Simulation summary

According to BEEF-vdW, Ti2Mo3S5Se5 [Cm] has a density of states within about 0.4 eV of the Fermi energy of 0.407 states/eV per atom. According to PBEsol, the (0001) surface of CdSb2 [P-3m1] (slab thickness = 11.0 Å) has a γ_surf of 0.92 J/m². At the r2SCAN level, neutral titanium on the tantalum site (next to 5 Si, 4 Ta and 6 Ti) in Ta5Ti5Si6 [Amm2] (32 atoms per supercell) shows a density of states within about 0.4 eV of the Fermi energy of 0.679 states/eV per atom. At the HSE06 level, the (110) surface of SnInAg [F-43m] (slab thickness = 4.7 Å) shows a work function Φ of 4.24 eV.